Simulation summary

cubic barium titanium rhenium oxide Ba₂TiReO₆ (Fm-3m, no. 225) was studied in r2SCAN+U, where its saturation magnetisation μ_0M_s equals 0.00 T, its absolute spin polarisation at the Fermi level equals 0.0 % and its energy by which FM order is favored over the best competing order equals -168.7 meV per magnetic atom.
monoclinic copper vanadium fluoride CuVF₆ (P2₁/c, no. 14) was studied in r2SCAN+U, where its saturation magnetisation μ_0M_s equals 0.00 T and its energy by which FM order is favored over the best competing order equals -43 meV per magnetic atom.